Computed values

amorphous In-Ga oxide (In:Ga = 1:2), Ga atom (bonded to 4 O; 3.90 Å from the defect) at interstitial H (charge +1; as a hydroxyl; nearest metals Ga at 2.4 Å, In at 2.8 Å, Ga at 2.8 Å, In at 3.0 Å and Ga at 3.1 Å); r²SCAN (remark: not checked against measurements; a learned potential made the glass; without the cell's charged background, about 0.2 eV higher per unit of positive charge; with the core hole its sign may differ); initial-state Ga 1s binding energy relative to the average for gallium in the defect-free film: -0.24 eV; defect-induced initial-state shift in the Ga 1s binding energy of the same atom: 0.12 eV